Simulation summary

The Sc-Sc pair (Sc(Hf)–Sc(Hf)) in HfZrO4 (space group Pc, no. 7) (polar orthorhombic phase, Hf and Zr in alternate (001) planes, charge 0, atom: Sc with 7 O at 2.02 to 2.26 Å, part of the defect) was studied in HSE06 ΔSCF on r2SCAN geometries (remark: such values missed their lab check, which had only other elements), where its Sc 2p core-level shift with respect to Sc_Hf in the -1 charge state equals -0.01 eV.
Within PBEsol ΔSCF on r2SCAN geometries, the Nb-Sc pair (Nb(Hf)–Sc(Hf)) in m-HfO2 (charge 0, atom: Sc with 7 O at 2.06 to 2.27 Å, part of the defect) (remark: such values missed their lab check, which had only other elements) is found to have a Sc 2p core-level shift with respect to Sc_Hf in the -1 charge state of 0.32 eV.
Within PBEsol ΔSCF on r2SCAN geometries, P on C's site next to Sc on Si's site in 4H-SiC (space group P63mc) (4H polytype, charge 0, on the C site with 4 Si at 1.89 Å and the Si site with 4 C at 1.88 to 1.89 Å, atom: Sc with 4 C at 2.08 to 2.38 Å, 1 P at 2.43 Å and 3 Si at 2.68 Å, part of the defect) (remark: such values missed their lab check, which had only other elements) is found to have a Sc 2p core-level shift with respect to Sc_Si in the -1 charge state of -0.02 eV.